First-principles data

We ran HSE06 hybrid DFT on a 2D form of WSSe [P-3m1] (2 layers) and found that its electron affinity is 3.25 eV. We ran rev-vdW-DF2 on a 2D form of ordered InTe0.5Se0.5 [P3m1] (2 layers) and found that its electron affinity is 4.66 eV. We ran DFT (PBE) on a (110)-oriented cubic indium mononitride surface (7.1 Å film) and found that its electron affinity is 4.64 eV. Experimentally, InN (P63mc) has an electron affinity of 5.8 eV. We ran DFT (PBE) on a (10-10)-oriented mercury(II) selenide surface [P3221] (4.9 Å film) and found that its electron affinity is 4.39 eV. We ran HSE03 on a (11-20)-oriented ordered Sn0.2Ge0.8Se0.2Te0.8 surface [R3m] (8.4 Å film) and found that its electron affinity is 4.01 eV. We ran DFT-LDA on a (010)-oriented ordered Mg0.25Zn0.75O surface [Cm] (8.1 Å film) and found that its electron affinity is 4.32 eV. We ran DFT (PBE) on a 2D form of HfSSe and found that its electron affinity is 4.98 eV. We ran PBE+D4 on a 2D form of β-gallium monoselenide (1 layer) and found that its electron affinity is 3.78 eV. When GaSe (phase not stated) is measured, the electron affinity is 3.35 eV. We ran HSEsol on a (010)-oriented ordered GeS0.2Se0.4Te0.4 surface [Cm] (8.0 Å film) and found that its electron affinity is 3.98 eV. When a 2D form of SiSSe [P3m1] (3 layers) is calculated with DFT-LDA (remark: doubtful), the electron affinity is 5.61 eV. When a (001)-oriented NaBiSe2 surface [Fd-3m] (6.0 Å film) is calculated with HSE06@PBE, the electron affinity is 3.03 eV. When a (11-20)-oriented ordered Cd0.4Zn0.6S surface [R3m] (3.9 Å film) is calculated with PBEsol+D3(BJ), the electron affinity is 3.41 eV. When the (001) surface of RbBiO2 [C2/c] (12.6 Å film) is calculated with DFT (PBE), the electron affinity is 2.23 eV. When a 2D form of BiVC2 is calculated with optB88-vdW (remark: doubtful), the electron affinity is 5.20 eV. We ran optB88-vdW on the (010) surface of Ge2Sb2Te5 [Cm] (12.0 Å film) and found that its electron affinity is 4.18 eV. When a (11-20)-oriented dicesium oxide surface [R-3m] (4.3 Å film) is calculated with HSE06@PBE, the electron affinity is 1.20 eV. When Cs2O (R-3m) is measured, the electron affinity is 0.6 eV (approximate). We ran HSE06 hybrid DFT on a sheet of SnSSe [P3m1] (1 layer) (remark: doubtful) and found that its electron affinity is 5.19 eV. We ran DFT (PBEsol) on the (010) surface of MgZnO2 [Cm] (6.5 Å film) and found that its electron affinity is 3.59 eV. We ran BLYP on a (100)-oriented CoNbO4 surface [C2/m] (5.8 Å film) and found that its electron affinity is 6.48 eV. We ran DFT-LDA on a 2D form of lead monoselenide [Cmcm] (2 layers) and found that its electron affinity is 3.70 eV. In the lab, PbSe (Fm-3m) shows an electron affinity of 4.2 eV. When a (100)-oriented PbSnSe2 surface [P4/nmm] (8.7 Å film) is calculated with r2SCAN meta-GGA, the electron affinity is 3.60 eV. We ran PBE+D3 on the (110) surface of stishovite (SiO2) [P42/mnm] (12.0 Å film) and found that its electron affinity is 4.18 eV. In the lab, SiO2 (amorphous) shows an electron affinity of 0.9 eV (298 K). We ran DFT (PBE) on the (110) surface of zinc-blende SiGe [F-43m] (15.9 Å film, hydrogen-capped) and found that its electron affinity is 3.55 eV. When a 2D form of ordered GaTe0.5S0.5 is calculated with SCAN (remark: doubtful), the electron affinity is 3.64 eV.